Simulation summary

crystal	space group	method	volume per atom [Å3/atom]
Mg4Rh2Bi5	P2/m	r2SCAN	24.1
MnNi7	Fm-3m	r2SCAN	10.8
KAc2I7	Cmmm	r2SCAN+rVV10	53.5
Zr5Al3C	P63/mcm	r2SCAN	18.7
YAsP4	P21/m	r2SCAN	21.1
RbPuO(PO4)	C2/c	r2SCAN	15.9
Fe3Ta2Se8	Pbam	r2SCAN	22.1
Gd4Po3S4	C2/m	r2SCAN+rVV10	29.0
HfTiAu6	Pmm2	r2SCAN	17.5
SrNi4Bi12	Im-3	r2SCAN+rVV10	26.3
Ca2Pt3ZnGa4	P-4m2	r2SCAN	18.7
Rb3Br2Cl	Immm	r2SCAN+rVV10	38.4
Fe2Pd8Au	C2/m	r2SCAN	14.8
Hf4C3As	P63/mmc	r2SCAN	14.1
Cs2HgBrCl3	Immm	r2SCAN+rVV10	35.5
Zr5Rh4Cu	P4/mmm	r2SCAN	17.6
CsClF6	R-3m	r2SCAN	17.9
HfGe	P63/mmc	r2SCAN	19.7
V12GaSi3	Pmmm	r2SCAN	12.9
LaMn2C2	Fddd	r2SCAN	13.1
Li3Y2AcS6	C2/m	r2SCAN	22.2
Ba2Cu4BiSb3	P-4m2	r2SCAN	24.1
AgPbPuO5	C2/c	r2SCAN	16.8
MgRu6As4	P-6m2	r2SCAN	15.0
ZrAgGa	P-62m	r2SCAN	18.2
KAgCd2Cl6	C2/c	r2SCAN+rVV10	28.4
Na4SrCl6	Cmcm	r2SCAN	23.7
Y2NiGa3	Pmm2	r2SCAN	19.5
Rh2PtAl	Cmmm	r2SCAN	14.0
MgNiAl3	P21/m	r2SCAN	16.2
Rh5Zn2GeB2	P4/mbm	r2SCAN	12.3
MgAl5	P-6m2	r2SCAN	16.9